Compound; Symmetry; Functional; Enthalpy of formation [eV/atom]
TaCr2N; #65; MACE-MPA-0 (machine-learned potential); -0.38
RuPtNiSi3; #160; r²SCAN+rVV10; -0.29
Ba2SrSc; P4mm; r²SCAN+SOC; 0.24
TaNbN2; #69; r²SCAN+SOC; -0.79